Relaxed structures from a DFT study of Se at the coincidence interface of Cu(111) with bcc Ta(110)

They can include metastable forms and reference structures, such as a clean host or a free molecule. Learned potentials proposed many of the starting structures, and made any amorphous part.

A periodic cell (Cu97SeTa40), relaxed in r2SCAN with the first 24 atoms held:
138
Lattice="7.5846 4.379 0 -2.5282 8.7579 0 0.9129 1.7468 23.9855" pbc="T T T"
Ta 0.338 3.872 20.048
Ta 3.619 4.77 20.002
Ta 6.896 5.652 20.015
Ta 4.634 7.392 20.05
Ta -0.975 8.268 20.037
Ta 0.043 10.903 19.997
Ta 3.338 11.817 20.033
Ta 1.357 6.507 20.109
Ta 2.33 9.189 20.098
Ta 5.619 10.016 20.083
Cu 1.108 2.26 22.237
Cu 2.27 4.449 22.222
Cu 5.094 4.63 22.236
Cu 1.385 11.192 22.22
Cu 3.554 6.615 22.31
Cu 6.22 6.824 22.319
Cu 0.084 9.008 22.298
Cu 5.026 13.202 22.303
Cu 4.904 8.844 22.408
Cu 3.815 10.988 22.425
Cu 6.289 11.154 22.401
Cu 7.389 9.021 22.455
Cu 1.112 6.769 22.619
Cu 2.482 8.844 22.604
Cu 2.83 2.102 0.328
Cu 0.271 2.054 0.408
Cu 6.61 4.249 0.389
Cu 4.083 4.26 0.398
Cu -0.949 8.683 0.367
Cu 2.827 10.825 0.41
Cu 5.375 10.852 0.447
Cu 1.542 4.222 0.497
Cu 5.33 6.43 0.502
Cu 4.096 8.613 0.51
Cu 1.555 8.661 0.5
Cu -1.01 4.251 0.59
Cu 2.826 6.396 0.552
Cu 0.266 6.471 0.598
Cu 1.597 1.368 2.453
Cu 0.304 3.523 2.546
Cu 2.856 3.54 2.489
Cu 5.381 3.543 2.472
Cu 6.643 5.724 2.499
Cu 1.576 10.125 2.498
Cu 4.094 10.107 2.513
Cu 5.381 12.313 2.477
Cu -0.988 5.725 2.596
Cu 1.554 5.711 2.58
Cu 4.102 5.711 2.553
Cu 0.295 7.938 2.556
Cu 2.815 7.907 2.561
Cu 5.335 7.897 2.588
Cu 0.35 0.636 4.533
Cu 1.604 2.824 4.548
Cu 4.134 2.825 4.549
Cu 4.129 11.572 4.548
Cu 0.298 4.996 4.621
Cu 2.847 5.004 4.591
Cu 5.398 5.008 4.557
Cu -0.951 7.196 4.61
Cu 1.563 7.186 4.63
Cu 4.087 7.183 4.628
Cu 6.638 7.192 4.593
Cu 0.331 9.393 4.58
Cu 2.842 9.373 4.592
Cu 5.345 9.37 4.635
Cu 0.357 2.108 6.59
Cu 2.872 2.106 6.6
Cu 1.592 4.296 6.629
Cu 4.141 4.299 6.604
Cu 6.687 4.282 6.577
Cu 5.388 6.477 6.639
Cu -0.926 8.658 6.65
Cu 2.88 10.832 6.606
Cu 0.314 6.458 6.705
Cu 2.84 6.462 6.695
Cu 1.592 8.642 6.684
Cu 4.103 8.635 6.72
Cu 6.635 8.659 6.686
Cu 5.392 10.839 6.669
Cu 2.863 3.605 8.625
Cu 6.711 5.753 8.589
Cu 1.604 10.147 8.64
Cu 2.909 12.298 8.58
Cu 1.605 1.384 8.665
Cu 0.369 3.565 8.676
Cu 4.152 5.783 8.711
Cu 4.155 10.101 8.732
Cu 5.382 12.286 8.72
Cu -0.912 5.749 8.805
Cu 1.61 5.74 8.79
Cu 0.324 7.931 8.76
Cu 2.867 7.909 8.818
Cu 5.424 7.946 8.789
Cu 4.127 2.996 10.56
Cu 5.534 4.968 10.567
Cu 6.821 7.098 10.726
Cu 0.223 9.543 10.747
Cu 1.713 2.899 10.771
Cu 4.026 11.495 10.833
Cu 5.39 13.733 10.758
Cu 0.391 4.867 10.863
Cu 3.05 5.138 10.899
Cu -0.986 7.296 10.885
Cu 1.416 6.98 10.971
Cu 4.413 7.208 10.993
Cu 5.559 9.458 10.955
Se 2.515 9.094 11.291
Ta 0.939 1.708 13.094
Ta 1.929 4.32 13.138
Ta 5.188 5.183 13.079
Ta 1.65 11.302 13.078
Ta 5.013 12.223 13.145
Ta -0.349 6.041 13.175
Ta 2.959 6.922 13.204
Ta 6.221 7.823 13.154
Ta 0.628 8.624 13.207
Ta 4.052 9.599 13.226
Ta 0.309 3.879 15.44
Ta 3.596 4.743 15.406
Ta 6.876 5.639 15.395
Ta 0.057 10.879 15.403
Ta 3.337 11.771 15.413
Ta 1.321 6.503 15.474
Ta 4.602 7.375 15.472
Ta -0.969 8.256 15.466
Ta 2.337 9.137 15.486
Ta 5.619 10.01 15.5
Ta 0.952 1.702 17.72
Ta 1.96 4.331 17.736
Ta 5.24 5.204 17.722
Ta 1.697 11.334 17.725
Ta 4.99 12.215 17.748
Ta -0.316 6.069 17.803
Ta 2.963 6.963 17.788
Ta 6.251 7.823 17.764
Ta 0.693 8.703 17.779
Ta 3.974 9.594 17.798

A periodic cell (Cu97SeTa40), relaxed in r2SCAN with the first 24 atoms held:
138
Lattice="7.5846 4.379 0 -2.5282 8.7579 0 0.9129 1.7468 23.9855" pbc="T T T"
Ta 0.338 3.872 20.048
Ta 3.619 4.77 20.002
Ta 6.896 5.652 20.015
Ta 4.634 7.392 20.05
Ta -0.975 8.268 20.037
Ta 0.043 10.903 19.997
Ta 3.338 11.817 20.033
Ta 1.357 6.507 20.109
Ta 2.33 9.189 20.098
Ta 5.619 10.016 20.083
Cu 1.108 2.26 22.237
Cu 2.27 4.449 22.222
Cu 5.094 4.63 22.236
Cu 1.385 11.192 22.22
Cu 3.554 6.615 22.31
Cu 6.22 6.824 22.319
Cu 0.084 9.008 22.298
Cu 5.026 13.202 22.303
Cu 4.904 8.844 22.408
Cu 3.815 10.988 22.425
Cu 6.289 11.154 22.401
Cu 7.389 9.021 22.455
Cu 1.112 6.769 22.619
Cu 2.482 8.844 22.604
Cu 2.812 2.086 0.334
Cu 0.254 2.04 0.407
Cu 4.069 4.245 0.396
Cu 6.592 4.236 0.389
Cu -0.968 8.668 0.372
Cu 2.811 10.811 0.412
Cu 5.355 10.838 0.449
Cu 1.526 4.205 0.495
Cu 2.809 6.377 0.549
Cu 5.316 6.417 0.502
Cu 1.537 8.646 0.498
Cu 4.081 8.598 0.508
Cu -1.025 4.239 0.588
Cu 0.25 6.459 0.595
Cu 1.561 1.339 2.457
Cu 0.275 3.497 2.547
Cu 2.824 3.512 2.486
Cu 5.349 3.516 2.474
Cu 4.072 5.683 2.546
Cu 6.614 5.698 2.502
Cu 1.543 10.093 2.497
Cu 4.062 10.08 2.515
Cu 5.345 12.286 2.481
Cu -1.02 5.703 2.594
Cu 1.522 5.683 2.576
Cu 0.26 7.911 2.56
Cu 2.784 7.878 2.553
Cu 5.307 7.873 2.585
Cu 0.302 0.595 4.544
Cu 4.085 2.777 4.54
Cu 1.561 2.782 4.553
Cu 0.251 4.96 4.62
Cu 2.799 4.965 4.583
Cu 5.351 4.971 4.555
Cu 1.516 7.145 4.619
Cu 4.044 7.146 4.619
Cu -1.006 7.158 4.623
Cu 6.595 7.157 4.591
Cu 2.796 9.329 4.586
Cu 5.302 9.336 4.635
Cu 0.277 9.354 4.581
Cu 4.078 11.531 4.552
Cu 2.817 2.046 6.624
Cu 0.298 2.055 6.593
Cu 1.527 4.244 6.628
Cu 4.079 4.227 6.57
Cu 6.624 4.225 6.582
Cu 5.332 6.43 6.628
Cu 2.813 10.769 6.605
Cu 0.252 6.414 6.702
Cu 2.775 6.416 6.675
Cu -0.987 8.608 6.67
Cu 1.523 8.594 6.658
Cu 4.042 8.593 6.719
Cu 6.577 8.615 6.681
Cu 5.312 10.785 6.699
Cu 2.792 3.549 8.622
Cu 4.077 5.68 8.62
Cu 6.628 5.685 8.599
Cu 2.821 12.214 8.562
Cu 1.524 1.337 8.679
Cu 0.284 3.512 8.686
Cu 5.343 7.882 8.745
Cu 1.542 10.036 8.678
Cu 5.308 12.236 8.736
Cu -0.981 5.693 8.793
Cu 1.541 5.69 8.791
Cu 0.268 7.877 8.77
Cu 2.763 7.851 8.787
Cu 4.045 10.034 8.817
Cu 5.408 4.828 10.526
Cu 1.49 11.589 10.562
Cu 6.803 7.019 10.741
Cu 0.163 9.443 10.748
Cu 1.636 2.842 10.769
Cu 2.957 5.064 10.836
Cu 5.282 13.658 10.791
Cu 0.342 4.869 10.881
Cu -1.039 7.276 10.867
Cu 3.907 11.425 10.915
Cu 1.372 7.077 10.958
Cu 2.563 9.307 10.966
Cu 5.497 9.54 10.964
Se 4.478 7.376 11.302
Ta 0.958 1.707 13.099
Ta 1.939 4.33 13.142
Ta 5.3 5.213 13.07
Ta 1.745 11.338 13.079
Ta -0.285 6.121 13.175
Ta 2.906 6.947 13.226
Ta 6.316 7.913 13.207
Ta 0.73 8.711 13.161
Ta 3.988 9.617 13.203
Ta 5.028 12.219 13.154
Ta 3.618 4.768 15.403
Ta 6.899 5.661 15.404
Ta -0.941 8.282 15.45
Ta 0.076 10.901 15.396
Ta 3.358 11.793 15.417
Ta 0.336 3.908 15.46
Ta 1.335 6.533 15.503
Ta 4.618 7.403 15.477
Ta 2.352 9.166 15.483
Ta 5.629 10.039 15.472
Ta 0.957 1.707 17.721
Ta 1.971 4.34 17.735
Ta 5.247 5.214 17.721
Ta 1.705 11.343 17.726
Ta -0.31 6.084 17.803
Ta 2.973 6.973 17.79
Ta 6.261 7.837 17.767
Ta 0.704 8.715 17.776
Ta 3.983 9.604 17.799
Ta 5 12.224 17.752

A periodic cell (Cu97SeTa40), relaxed in r2SCAN with the first 24 atoms held:
138
Lattice="7.5846 4.379 0 -2.5282 8.7579 0 0.9129 1.7468 23.9855" pbc="T T T"
Ta 0.338 3.872 20.048
Ta 3.619 4.77 20.002
Ta 6.896 5.652 20.015
Ta 4.634 7.392 20.05
Ta -0.975 8.268 20.037
Ta 0.043 10.903 19.997
Ta 3.338 11.817 20.033
Ta 1.357 6.507 20.109
Ta 2.33 9.189 20.098
Ta 5.619 10.016 20.083
Cu 1.108 2.26 22.237
Cu 2.27 4.449 22.222
Cu 5.094 4.63 22.236
Cu 1.385 11.192 22.22
Cu 3.554 6.615 22.31
Cu 6.22 6.824 22.319
Cu 0.084 9.008 22.298
Cu 5.026 13.202 22.303
Cu 4.904 8.844 22.408
Cu 3.815 10.988 22.425
Cu 6.289 11.154 22.401
Cu 7.389 9.021 22.455
Cu 1.112 6.769 22.619
Cu 2.482 8.844 22.604
Cu 2.808 2.105 0.333
Cu 0.251 2.061 0.411
Cu 4.064 4.264 0.398
Cu 6.59 4.254 0.391
Cu -0.971 8.688 0.367
Cu 2.806 10.829 0.41
Cu 5.351 10.858 0.448
Cu 1.524 4.226 0.498
Cu 5.312 6.436 0.5
Cu 4.077 8.618 0.509
Cu 1.532 8.666 0.499
Cu -1.029 4.258 0.587
Cu 2.806 6.401 0.552
Cu 0.245 6.479 0.593
Cu 1.554 1.374 2.459
Cu 0.27 3.535 2.549
Cu 2.817 3.547 2.49
Cu 5.341 3.548 2.476
Cu 4.066 5.721 2.547
Cu 6.606 5.732 2.501
Cu 1.534 10.132 2.502
Cu 4.054 10.116 2.514
Cu 5.338 12.32 2.482
Cu -1.027 5.738 2.589
Cu 1.516 5.722 2.577
Cu 0.25 7.948 2.557
Cu 2.776 7.918 2.557
Cu 5.301 7.909 2.581
Cu 0.289 0.643 4.545
Cu 1.553 2.831 4.557
Cu 4.072 2.832 4.556
Cu 0.244 5.015 4.616
Cu 2.795 5.015 4.582
Cu 5.339 5.014 4.552
Cu -1.017 7.207 4.619
Cu 1.503 7.202 4.62
Cu 4.032 7.201 4.613
Cu 6.587 7.208 4.585
Cu 0.267 9.404 4.586
Cu 2.784 9.387 4.595
Cu 5.291 9.388 4.628
Cu 4.068 11.579 4.558
Cu 0.286 2.118 6.592
Cu 2.805 2.108 6.635
Cu 1.521 4.309 6.617
Cu 4.066 4.304 6.604
Cu 6.606 4.287 6.588
Cu 5.317 6.483 6.6
Cu 2.792 10.846 6.618
Cu 0.243 6.489 6.696
Cu 2.759 6.487 6.668
Cu -1.003 8.673 6.667
Cu 1.516 8.664 6.686
Cu 4.026 8.657 6.707
Cu 6.564 8.68 6.669
Cu 5.297 10.853 6.698
Cu 5.334 3.542 8.606
Cu 2.772 3.628 8.628
Cu 4.041 5.806 8.648
Cu 6.61 5.759 8.578
Cu 1.504 1.404 8.687
Cu 0.269 3.589 8.666
Cu 5.332 7.93 8.705
Cu 1.523 10.13 8.715
Cu -1.003 5.778 8.754
Cu 1.514 5.771 8.76
Cu 2.786 7.938 8.846
Cu 0.265 7.968 8.777
Cu 4.009 10.108 8.769
Cu 5.296 12.315 8.751
Cu 5.327 5.038 10.518
Cu 3.958 2.953 10.608
Cu 6.703 7.074 10.686
Cu 1.546 2.922 10.756
Cu 0.377 4.958 10.846
Cu 2.927 5.154 10.838
Cu 0.129 9.599 10.795
Cu 5.209 13.71 10.809
Cu 1.512 7.156 10.94
Cu 4.229 7.317 10.923
Cu -0.897 7.457 10.919
Cu 3.792 11.574 10.918
Cu 2.523 9.362 10.978
Se 5.571 9.759 11.287
Ta 5.279 5.192 13.05
Ta 0.967 1.677 13.104
Ta 1.964 4.298 13.127
Ta 6.275 7.807 13.143
Ta 1.738 11.288 13.103
Ta -0.249 6.093 13.238
Ta 2.978 6.916 13.196
Ta 0.745 8.674 13.158
Ta 3.941 9.548 13.237
Ta 5.043 12.202 13.159
Ta 0.331 3.875 15.434
Ta 3.627 4.738 15.4
Ta 6.903 5.63 15.389
Ta -0.933 8.256 15.447
Ta 0.074 10.877 15.406
Ta 3.367 11.766 15.437
Ta 1.356 6.502 15.493
Ta 4.63 7.368 15.457
Ta 2.352 9.133 15.498
Ta 5.633 10.005 15.496
Ta 0.958 1.699 17.721
Ta 1.969 4.326 17.735
Ta 5.249 5.201 17.719
Ta 1.707 11.334 17.728
Ta -0.303 6.067 17.806
Ta 2.978 6.958 17.781
Ta 6.263 7.824 17.762
Ta 0.702 8.702 17.781
Ta 3.986 9.59 17.802
Ta 5.005 12.213 17.757

A periodic cell (Cu97SeTa40), relaxed in r2SCAN with the first 24 atoms held:
138
Lattice="7.5846 4.379 0 -2.5282 8.7579 0 0.9129 1.7468 23.9855" pbc="T T T"
Ta 0.338 3.872 20.048
Ta 3.619 4.77 20.002
Ta 6.896 5.652 20.015
Ta 4.634 7.392 20.05
Ta -0.975 8.268 20.037
Ta 0.043 10.903 19.997
Ta 3.338 11.817 20.033
Ta 1.357 6.507 20.109
Ta 2.33 9.189 20.098
Ta 5.619 10.016 20.083
Cu 1.108 2.26 22.237
Cu 2.27 4.449 22.222
Cu 5.094 4.63 22.236
Cu 1.385 11.192 22.22
Cu 3.554 6.615 22.31
Cu 6.22 6.824 22.319
Cu 0.084 9.008 22.298
Cu 5.026 13.202 22.303
Cu 4.904 8.844 22.408
Cu 3.815 10.988 22.425
Cu 6.289 11.154 22.401
Cu 7.389 9.021 22.455
Cu 1.112 6.769 22.619
Cu 2.482 8.844 22.604
Cu 2.835 2.082 0.333
Cu 0.276 2.034 0.408
Cu 4.09 4.239 0.397
Cu 6.616 4.228 0.388
Cu -0.941 8.664 0.367
Cu 2.835 10.805 0.413
Cu 5.381 10.832 0.447
Cu 1.548 4.2 0.494
Cu 2.83 6.372 0.548
Cu 5.338 6.41 0.503
Cu 1.561 8.64 0.502
Cu 4.105 8.591 0.507
Cu -1.003 4.231 0.592
Cu 0.276 6.452 0.6
Cu 1.608 1.33 2.455
Cu 0.317 3.485 2.549
Cu 2.865 3.502 2.49
Cu 5.393 3.507 2.472
Cu 6.654 5.686 2.497
Cu 1.589 10.086 2.497
Cu 4.108 10.069 2.512
Cu 5.396 12.276 2.475
Cu -0.972 5.689 2.595
Cu 1.565 5.669 2.581
Cu 4.111 5.671 2.552
Cu 0.307 7.901 2.563
Cu 2.829 7.866 2.556
Cu 5.349 7.858 2.591
Cu 0.366 0.584 4.532
Cu 4.152 2.77 4.543
Cu 4.147 11.52 4.541
Cu 1.621 2.769 4.555
Cu 0.315 4.941 4.63
Cu 2.86 4.946 4.597
Cu 5.412 4.954 4.56
Cu -0.935 7.14 4.619
Cu 1.583 7.123 4.625
Cu 4.104 7.123 4.632
Cu 6.655 7.134 4.594
Cu 0.349 9.341 4.578
Cu 2.863 9.317 4.581
Cu 5.371 9.317 4.629
Cu 0.377 2.04 6.599
Cu 2.903 2.037 6.612
Cu 1.611 4.217 6.647
Cu 4.162 4.223 6.602
Cu 6.711 4.215 6.573
Cu 5.411 6.404 6.65
Cu -0.906 8.597 6.638
Cu 2.901 10.759 6.593
Cu 0.336 6.387 6.71
Cu 2.866 6.382 6.711
Cu 1.622 8.563 6.652
Cu 4.141 8.57 6.696
Cu 6.655 8.58 6.691
Cu 5.395 10.762 6.68
Cu 2.907 3.529 8.649
Cu 6.741 5.66 8.604
Cu 1.645 10.003 8.635
Cu 2.947 12.212 8.556
Cu 0.383 3.478 8.718
Cu 4.195 5.68 8.731
Cu 0.353 7.876 8.715
Cu -0.897 10.078 8.66
Cu 5.418 12.204 8.71
Cu 1.631 5.645 8.787
Cu -0.916 5.654 8.78
Cu 2.921 7.826 8.774
Cu 5.451 7.847 8.8
Cu 4.133 9.99 8.778
Cu 1.704 11.505 10.515
Cu 5.59 4.831 10.592
Cu 0.305 9.493 10.709
Cu 1.783 2.861 10.801
Cu 6.845 6.928 10.78
Cu -0.982 7.202 10.844
Cu 4.077 11.406 10.838
Cu 5.475 13.639 10.755
Cu 0.233 4.691 10.919
Cu 2.749 9.223 10.915
Cu 5.418 9.374 10.928
Cu 3.213 4.939 10.957
Cu 4.428 7.158 10.978
Se 1.394 6.742 11.289
Ta 1.648 11.343 13.048
Ta 0.93 1.743 13.095
Ta 5.208 5.25 13.094
Ta 0.668 8.727 13.145
Ta 4.983 12.261 13.131
Ta 1.898 4.355 13.16
Ta -0.403 6.075 13.24
Ta 3.012 7.003 13.236
Ta 6.207 7.87 13.152
Ta 3.974 9.634 13.195
Ta 0.298 3.913 15.442
Ta 3.587 4.779 15.425
Ta 6.879 5.668 15.404
Ta -0.963 8.293 15.439
Ta 0.048 10.916 15.385
Ta 3.323 11.805 15.406
Ta 1.318 6.543 15.499
Ta 4.6 7.415 15.487
Ta 2.32 9.18 15.463
Ta 5.59 10.046 15.494
Ta 0.948 1.713 17.719
Ta 1.956 4.345 17.741
Ta 5.237 5.215 17.724
Ta 1.694 11.349 17.721
Ta 4.99 12.231 17.748
Ta -0.322 6.088 17.806
Ta 2.96 6.98 17.793
Ta 6.249 7.84 17.768
Ta 0.691 8.719 17.773
Ta 3.967 9.609 17.79

A periodic cell (Cu97SeTa40), relaxed in r2SCAN with the first 24 atoms held:
138
Lattice="7.5846 4.379 0 -2.5282 8.7579 0 0.9129 1.7468 23.9855" pbc="T T T"
Ta 0.338 3.872 20.048
Ta 3.619 4.77 20.002
Ta 6.896 5.652 20.015
Ta 4.634 7.392 20.05
Ta -0.975 8.268 20.037
Ta 0.043 10.903 19.997
Ta 3.338 11.817 20.033
Ta 1.357 6.507 20.109
Ta 2.33 9.189 20.098
Ta 5.619 10.016 20.083
Cu 1.108 2.26 22.237
Cu 2.27 4.449 22.222
Cu 5.094 4.63 22.236
Cu 1.385 11.192 22.22
Cu 3.554 6.615 22.31
Cu 6.22 6.824 22.319
Cu 0.084 9.008 22.298
Cu 5.026 13.202 22.303
Cu 4.904 8.844 22.408
Cu 3.815 10.988 22.425
Cu 6.289 11.154 22.401
Cu 7.389 9.021 22.455
Cu 1.112 6.769 22.619
Cu 2.482 8.844 22.604
Cu 2.821 2.066 0.33
Cu 0.261 2.019 0.406
Cu 4.077 4.224 0.398
Cu 6.601 4.214 0.386
Cu -0.958 8.648 0.373
Cu 2.819 10.792 0.41
Cu 5.365 10.816 0.45
Cu 1.531 4.181 0.492
Cu 2.817 6.354 0.544
Cu 5.323 6.396 0.503
Cu 1.547 8.627 0.501
Cu 4.089 8.576 0.506
Cu -1.017 4.217 0.588
Cu 0.26 6.436 0.595
Cu 1.579 1.302 2.453
Cu 0.286 3.456 2.547
Cu 2.837 3.473 2.484
Cu 5.367 3.48 2.473
Cu 4.085 5.644 2.55
Cu 6.628 5.658 2.5
Cu 4.078 10.043 2.511
Cu 1.56 10.059 2.493
Cu 5.364 12.248 2.476
Cu 1.538 5.638 2.573
Cu -1.002 5.661 2.594
Cu 2.802 7.835 2.552
Cu 5.321 7.833 2.589
Cu 0.28 7.866 2.556
Cu 0.328 0.542 4.537
Cu 1.579 2.728 4.549
Cu 4.112 2.732 4.537
Cu 4.108 11.48 4.547
Cu 0.273 4.898 4.62
Cu 2.822 4.905 4.592
Cu 5.373 4.917 4.559
Cu -0.98 7.102 4.614
Cu 1.546 7.075 4.616
Cu 4.065 7.086 4.632
Cu 6.611 7.096 4.597
Cu 0.306 9.291 4.561
Cu 2.82 9.274 4.572
Cu 5.324 9.28 4.637
Cu 0.32 1.986 6.6
Cu 1.552 4.167 6.635
Cu 4.114 4.17 6.594
Cu 1.568 8.497 6.636
Cu 0.323 10.72 6.571
Cu 2.853 10.7 6.581
Cu 4.132 12.922 6.575
Cu 0.278 6.335 6.681
Cu 2.814 6.332 6.712
Cu 5.358 6.356 6.651
Cu -0.95 8.537 6.656
Cu 4.071 8.515 6.718
Cu 6.601 8.533 6.691
Cu 5.348 10.715 6.697
Cu 2.84 3.42 8.571
Cu 6.67 5.608 8.617
Cu 1.586 9.918 8.592
Cu 2.878 12.132 8.553
Cu 0.322 3.423 8.726
Cu 4.126 5.604 8.707
Cu 0.313 7.77 8.742
Cu -0.953 10.019 8.651
Cu 5.349 12.164 8.723
Cu -0.953 5.601 8.785
Cu 1.544 5.586 8.768
Cu 5.389 7.786 8.786
Cu 4.085 9.935 8.784
Cu 2.829 7.75 8.851
Cu 1.604 11.346 10.472
Cu 5.604 4.708 10.599
Cu 0.241 9.335 10.682
Cu 1.683 2.757 10.766
Cu 6.758 6.925 10.797
Cu -1.005 7.128 10.828
Cu 5.429 13.606 10.77
Cu 0.24 4.767 10.911
Cu 5.415 9.339 10.905
Cu 4.018 11.305 10.864
Cu 1.421 6.993 10.967
Cu 4.327 7.235 10.98
Cu 2.674 9.14 10.974
Se 3.356 5.006 11.295
Ta 1.77 11.387 13.043
Ta 0.921 1.759 13.107
Ta 0.718 8.767 13.135
Ta 4.995 12.273 13.122
Ta 1.853 4.372 13.207
Ta 5.3 5.347 13.152
Ta -0.312 6.165 13.184
Ta 2.929 7.054 13.23
Ta 6.265 7.952 13.158
Ta 3.995 9.648 13.185
Ta 3.6 4.814 15.439
Ta 6.894 5.702 15.432
Ta -0.952 8.319 15.432
Ta 0.066 10.943 15.384
Ta 3.344 11.835 15.413
Ta 0.304 3.946 15.48
Ta 1.321 6.578 15.499
Ta 4.604 7.451 15.467
Ta 2.335 9.212 15.462
Ta 5.615 10.08 15.477
Ta 0.956 1.725 17.72
Ta 1.965 4.358 17.746
Ta 5.241 5.232 17.729
Ta 1.701 11.359 17.719
Ta 4.994 12.24 17.748
Ta -0.313 6.104 17.8
Ta 2.964 6.996 17.795
Ta 6.25 7.858 17.771
Ta 0.695 8.732 17.773
Ta 3.976 9.623 17.794

A periodic cell (Cu97SeTa40), relaxed in r2SCAN with the first 24 atoms held:
138
Lattice="7.5846 4.379 0 -2.5282 8.7579 0 0.9129 1.7468 23.9855" pbc="T T T"
Ta 0.338 3.872 20.048
Ta 3.619 4.77 20.002
Ta 6.896 5.652 20.015
Ta 4.634 7.392 20.05
Ta -0.975 8.268 20.037
Ta 0.043 10.903 19.997
Ta 3.338 11.817 20.033
Ta 1.357 6.507 20.109
Ta 2.33 9.189 20.098
Ta 5.619 10.016 20.083
Cu 1.108 2.26 22.237
Cu 2.27 4.449 22.222
Cu 5.094 4.63 22.236
Cu 1.385 11.192 22.22
Cu 3.554 6.615 22.31
Cu 6.22 6.824 22.319
Cu 0.084 9.008 22.298
Cu 5.026 13.202 22.303
Cu 4.904 8.844 22.408
Cu 3.815 10.988 22.425
Cu 6.289 11.154 22.401
Cu 7.389 9.021 22.455
Cu 1.112 6.769 22.619
Cu 2.482 8.844 22.604
Cu 2.82 2.121 0.328
Cu 0.263 2.076 0.409
Cu 4.076 4.28 0.394
Cu 6.601 4.268 0.387
Cu -0.958 8.704 0.366
Cu 2.819 10.845 0.411
Cu 5.362 10.872 0.447
Cu 1.535 4.242 0.498
Cu 5.321 6.452 0.502
Cu 4.088 8.636 0.511
Cu 1.543 8.679 0.498
Cu -1.02 4.272 0.588
Cu 2.817 6.418 0.554
Cu 0.255 6.492 0.594
Cu 1.579 1.404 2.454
Cu 0.291 3.563 2.546
Cu 2.843 3.577 2.487
Cu 5.365 3.581 2.474
Cu 4.088 5.75 2.549
Cu 6.628 5.761 2.497
Cu 4.073 10.145 2.52
Cu 1.558 10.161 2.495
Cu 5.361 12.348 2.477
Cu 1.536 5.749 2.575
Cu -1.01 5.764 2.59
Cu 2.797 7.948 2.559
Cu 5.321 7.938 2.587
Cu 0.272 7.973 2.558
Cu 0.326 0.687 4.535
Cu 1.587 2.877 4.545
Cu 4.112 2.874 4.552
Cu 0.271 5.055 4.613
Cu 2.823 5.061 4.577
Cu 5.374 5.064 4.556
Cu -0.989 7.245 4.621
Cu 1.534 7.24 4.621
Cu 4.064 7.244 4.619
Cu 6.619 7.247 4.584
Cu 0.306 9.446 4.575
Cu 2.813 9.43 4.602
Cu 5.32 9.427 4.638
Cu 4.099 11.624 4.558
Cu 0.336 2.178 6.58
Cu 2.848 2.164 6.617
Cu 6.656 4.348 6.578
Cu 1.56 4.37 6.608
Cu 4.099 4.368 6.58
Cu 5.358 6.556 6.624
Cu -0.944 8.731 6.642
Cu 2.841 10.898 6.639
Cu 0.277 6.536 6.703
Cu 2.805 6.544 6.669
Cu 1.557 8.712 6.688
Cu 4.067 8.712 6.722
Cu 6.602 8.731 6.675
Cu 5.338 10.898 6.704
Cu 0.33 3.66 8.649
Cu 2.818 3.682 8.61
Cu 5.374 3.66 8.562
Cu 6.681 5.84 8.571
Cu 4.089 5.866 8.65
Cu 1.567 1.458 8.68
Cu 1.575 5.832 8.747
Cu 1.563 10.197 8.705
Cu 5.379 12.389 8.69
Cu -0.954 5.845 8.806
Cu 0.307 8.028 8.788
Cu 2.829 7.997 8.838
Cu 5.376 8.038 8.776
Cu 4.09 10.181 8.811
Cu 5.422 5.204 10.509
Cu 3.994 3.097 10.593
Cu 1.621 2.974 10.748
Cu 6.781 7.207 10.687
Cu 0.373 5.016 10.822
Cu 2.967 5.242 10.842
Cu 0.222 9.625 10.809
Cu 5.333 13.814 10.755
Cu 1.505 7.167 10.918
Cu -0.898 7.393 10.91
Cu 4.291 7.387 10.979
Cu 2.607 9.259 10.998
Cu 5.534 9.515 10.982
Se 3.679 11.424 11.263
Ta 0.981 1.674 13.099
Ta 1.953 4.287 13.111
Ta 5.173 5.152 13.057
Ta 6.231 7.771 13.135
Ta 1.65 11.198 13.135
Ta -0.327 6.007 13.187
Ta 2.955 6.895 13.182
Ta 0.688 8.596 13.165
Ta 4.025 9.485 13.243
Ta 5.092 12.193 13.201
Ta 0.32 3.85 15.427
Ta 3.61 4.709 15.406
Ta 6.89 5.606 15.387
Ta 0.063 10.85 15.426
Ta 3.355 11.735 15.441
Ta 1.333 6.468 15.479
Ta 4.616 7.333 15.456
Ta -0.938 8.227 15.481
Ta 2.346 9.097 15.479
Ta 5.632 9.973 15.497
Ta 0.953 1.688 17.719
Ta 1.968 4.318 17.734
Ta 5.245 5.192 17.716
Ta 1.704 11.32 17.731
Ta -0.311 6.053 17.802
Ta 2.969 6.947 17.785
Ta 6.259 7.811 17.764
Ta 0.7 8.686 17.783
Ta 3.983 9.575 17.803
Ta 4.996 12.201 17.758
